Simulation summary

compound; system; theory; remark; result
bare m-HfO₂(001) surface; "Cl atom (bonded to Si, and to 2 Hf of the surface; one of 2 alike) of intact adsorbed SiCl4, coverage = 0.95/nm2"; r2SCAN ΔSCF on r2SCAN+rVV10 geometries; "its lab check passed, but had no case like this; the surface is metastable, as it has a lower form; at best metastable, as a reacted form is lower"; core-level Cl 2p3/2 binding energy (from the vacuum level of the adsorbate-free surface, calibrated to one measured line) 204.66 eV
α-cristobalite SiO2(101) with 4.9 single silanols per nm²; "Cl atom (in Cl3HMoO2; bonded to Mo; accepting 2 H bonds from O; one of 2 alike) of the adsorbed product of the step O-MoCl4* + H2O2 → O-MoCl3(OOH)* + HCl (earlier: MoCl5 binds at O-H and loses Cl as HCl), coverage 0.61 per nm²"; HSE06 ΔSCF on r2SCAN+rVV10 geometries; "its lab check passed, but had no case like this; the product may have lower forms"; core-level Cl 2p3/2 binding energy (from the vacuum level of the adsorbate-free surface, calibrated to one measured line) 204.67 eV
hydroxylated wurtzite ZnO(0001) with a bridging OH density of 5.6 × 10¹⁴ cm⁻²; Cl atom (bonded to Hf) of intact adsorbed HfCl4, coverage = 0.92/nm2; PBEsol ΔSCF on r2SCAN+rVV10 geometries; "its lab check passed, but had no case like this; the slab has an unscreened polarization field; the slab's own field lowers the top's lines by roughly 0.2 eV against the substrate's; a bond of the surface opens"; core-level Cl 2p3/2 binding energy (from the vacuum level of the adsorbate-free surface, calibrated to one measured line) 202.56 eV
clean Ir(111); "Cl atom (bonded to P; one of 3 alike) of intact adsorbed PCl3, coverage = 0.98/nm2"; RPBE ΔSCF on r2SCAN+rVV10 geometries; "its lab check passed, but had no case like this; at best metastable, as a reacted form is lower"; core-level Cl 2p3/2 binding energy (from the Fermi level, calibrated to one measured line) 199.16 eV